First-principles data

1. ZrAs2O7 [P21/c], neutral O vacancy, O-rich: DFT (r2SCAN) formation energy 2.4 eV